Simulation summary

RhNaTl2F6 (Fm-3m, #225) was studied in LDA, where its electron effective mass equals 0.76 m0. Within PBEsol, YAlPAs (P3m1) is found to have an electron effective mass of 0.15 m0. Within r²SCAN, Ba2CaSnSe3S (Pm) (remark: doubtful) is found to have an electron effective mass of 0.47 m0. Within r²SCAN-L, Al5ScN6 (P31m, #157) is found to have an electron effective mass of 1.11 m0. Within AM05, Al3Cd3SbAs2Se3 (Cm, #8) is found to have an electron effective mass of 0.09 m0. MgRb2I3Cl (Immm, #71) was studied in r²SCAN+D3(BJ)-ATM, where its electron effective mass equals 0.45 m0. Within TM, SnSc2Se4 (Fd-3m, #227) is found to have an electron effective mass of 0.68 m0. Within r²SCAN+D3(BJ), Ag3CuBr4 (P-43m, #215) is found to have an electron effective mass of 0.22 m0. BaB2HfO6 (R-3) was studied in LMBJ, where its electron effective mass equals 1.90 m0. AlSc2Cs3Sb3H3 (R3, #146) was studied in HISS+SOC, where its electron effective mass equals 0.96 m0. ordered AlAs0.8Sb0.2 (I-4, #82) was studied in SCAN (remark: doubtful), where its electron effective mass equals 0.32 m0. TlAg2PO4 (I-42m, #121) was studied in HLE16, where its electron effective mass equals 0.69 m0. Within HSE06, Sc3In3AlN7 (R3m) is found to have an electron effective mass of 0.63 m0. Within r²SCAN, InCd2LiTe4 (I-42m, #121) is found to have an electron effective mass of 0.16 m0. Within WC, AlLi2F5 (P4/mmm, #123) is found to have an electron effective mass of 0.70 m0. Within WC+SOC, SnGeSSe (R3m) (remark: doubtful: the gap is so narrow that the bands may be inverted) is found to have an electron effective mass of 0.20 m0. Within PBEsol, Ag2TlBiCl6 (R3) is found to have an electron effective mass of 1.89 m0. Within r²SCAN+D3(BJ)-ATM, TlInTi2O7 (C2) is found to have an electron effective mass of 0.94 m0. InGeS3 (P-31m, #162) was studied in LDA, where its electron effective mass equals 0.23 m0. Within r²SCAN, RbSbCl3F (P1) is found to have an electron effective mass of 1.28 m0. ordered PbSnSe0.5Te1.5 (R-3m, #166) was studied in HSE06 (remark: doubtful), where its electron effective mass equals 0.13 m0. KAl2F7 (Cmmm) was studied in PBEsol, where its electron effective mass equals 0.52 m0. ordered AlP0.5As0.25Sb0.25 (R3m, #160) was studied in LDA (remark: doubtful: the gap is so narrow that the bands may be inverted), where its electron effective mass equals 0.34 m0. Within r²SCAN, ZrBa2Li2SeS4 (C2/m, #12) is found to have an electron effective mass of 0.57 m0. ordered Cs0.25K0.25Na0.5C (Pmm2, #25) was studied in rMS-RPBEl, where its electron effective mass equals 1.12 m0. CdPb2S3 (P-3m1, #164) was studied in WC (remark: doubtful), where its electron effective mass equals 0.26 m0. TaSn2Sb3O12 (P1, #1) was studied in vdW-DF-cx, where its electron effective mass equals 0.48 m0. Cs4Sr4AsPBi2 (I4mm) was studied in r²SCAN+D3(BJ)+SOC, where its electron effective mass equals 0.22 m0. chalcopyrite zinc germanium nitride was studied in WC, where its electron effective mass equals 0.17 m0. Within MGGAC, Sn3P4 (P-43m, #215) is found to have an electron effective mass of 0.36 m0. CsScCdCl6 (P312) was studied in r²SCAN (remark: doubtful), where its electron effective mass equals 2.11 m0. Within PBEsol+D3(BJ), MgCd4S5 (I-4) is found to have an electron effective mass of 0.16 m0.